{"formula": "amorphous Al2O3 with 7.2 OH per nm²", "case": "HfCl4 adsorbed on a full inhibitor layer of aniline (bound by aniline + OH* → C6H6N* + H2O; 4.5 per nm²), 1.11 nm² cell", "xc": "transition-state theory on HSE06-D3(BJ)//r2SCAN+rVV10", "remark": "not checked against measurements; one patch of a glass that a learned potential made; the slab has a lower form; with estimated vibrations", "lg(k_des/s⁻¹), molecular desorption, T = 150 °C": 12.5}
{"formula": "bare W(110)", "case": "(cyclopentadienyl)tris(dimethylamido)hafnium adsorbed on a full inhibitor layer of butylphosphonic acid (bound by BuPO3H2 → PC4H10O3* + ½ H2; 5.4 per nm²), less one molecule per cell,, 1.48 nm² cell", "xc": "transition-state theory on optB88-vdW//r2SCAN+rVV10", "remark": "not checked against measurements; the reference layer relaxed to a lower form; with estimated vibrations", "lg(k_des/s⁻¹), molecular desorption, T = 150 °C": 10.9, "lg(k_des/s⁻¹), molecular desorption, T = 250 °C": 12.5}
{"formula": "amorphous SiO2 with 4.1 OH per 100 Å² of surface", "case": "tricarbonyl(2,3-dimethylbutadiene)ruthenium adsorbed on a full inhibitor layer of (dimethylamino)trimethylsilane (bound by SiMe3(NMe2) + H* → SiC3H9* + C2H7N; 2.8 per nm²), 1.45 nm² periodic slab model", "xc": "transition-state theory on optB88-vdW//r2SCAN+rVV10", "remark": "not checked against measurements; one patch of a glass that a learned potential made; the slab has a lower form; with estimated vibrations", "lg(k_des/s⁻¹), molecular desorption, T = 150 °C": 10.6, "lg(k_des/s⁻¹), molecular desorption, T = 250 °C": 12.1, "lg(k_des/s⁻¹), molecular desorption, T = 350 °C": 13.1}
{"formula": "amorphous Si3N4 with 4.3 NH2 and 4.3 NH per nm²", "case": "MoCl5 adsorbed on a full inhibitor layer of dichlorodimethylsilane (bound by SiMe2Cl2 + H* → SiC2H6Cl* + HCl; 2.6 per nm²), 1.16 nm² cell", "xc": "transition-state theory on rev-vdW-DF2//r2SCAN+rVV10", "remark": "not checked against measurements; its electronic state is in doubt; one patch of a glass that a learned potential made; the slab has a lower form; with estimated vibrations", "lg(k_des/s⁻¹), molecular desorption, T = 250 °C": 12.5}
{"formula": "bare Cu(111)", "case": "methoxo(methyl)bis(methylcyclopentadienyl)hafnium adsorbed on a full inhibitor layer of butylphosphonic acid (bound by BuPO3H2 → PC4H10O3* + ½ H2; 5.4 per nm²), less one molecule per cell,, 1.48 nm² cell", "xc": "transition-state theory on optB88-vdW//r2SCAN+rVV10", "remark": "not checked against measurements; the reference layer relaxed to a lower form; with estimated vibrations", "lg(k_des/s⁻¹), molecular desorption, T = 150 °C": 10.3, "lg(k_des/s⁻¹), molecular desorption, T = 250 °C": 12.0, "lg(k_des/s⁻¹), molecular desorption, T = 350 °C": 13.0}
{"formula": "TiN(100) (clean surface)", "case": "(1-ethyl-1,4-cyclohexadiene)(ethylbenzene)ruthenium adsorbed on a full inhibitor layer of 3-hexyne (bound by hexyne → C6H9* + ½ H2; 2.8 per nm²), 1.78 nm² periodic slab model", "xc": "transition-state theory on rev-vdW-DF2//r2SCAN+rVV10", "remark": "not checked against measurements; with estimated vibrations", "lg(k_des/s⁻¹), molecular desorption, T = 150 °C": 11.8}
{"formula": "H-passivated Si(100)-2×1 with each dimer atom bonded to one H", "case": "GeCl4 adsorbed, 1.18 nm² periodic slab model", "xc": "transition-state theory on optB88-vdW//r2SCAN+rVV10", "remark": "not checked against measurements", "lg(k_des/s⁻¹), molecular desorption, T = 150 °C": 11.7, "lg(k_des/s⁻¹), molecular desorption, T = 250 °C": 12.5, "lg(k_des/s⁻¹), molecular desorption, T = 350 °C": 13.0}
{"formula": "amorphous HfO2 with 6.7 OH per 100 Å² of surface", "case": "(cyclopentadienyl)tris(dimethylamido)hafnium adsorbed on a full inhibitor layer of trimethoxy(propyl)silane (bound by Si(nPr)(OMe)3 + H* → SiC5H13O2* + CH4O; 2.5 per nm²), 1.19 nm² periodic slab model", "xc": "transition-state theory on ωB97M-V//r2SCAN+rVV10", "remark": "not checked against measurements; one patch of a glass that a learned potential made; with estimated vibrations", "lg(k_des/s⁻¹), molecular desorption, T = 150 °C": 10.6, "lg(k_des/s⁻¹), molecular desorption, T = 250 °C": 12.3}
{"formula": "clean Ru(0001) surface", "case": "(1-ethyl-1,4-cyclohexadiene)(ethylbenzene)ruthenium adsorbed on a full inhibitor layer of butylphosphonic acid (bound by BuPO3H2 → PC4H10O3* + ½ H2; 5.7 per nm²), less one molecule per cell,, 1.57 nm² periodic slab model", "xc": "transition-state theory on rev-vdW-DF2//r2SCAN+rVV10", "remark": "not checked against measurements; the reference layer relaxed to a lower form; with estimated vibrations", "lg(k_des/s⁻¹), molecular desorption, T = 150 °C": 12.5}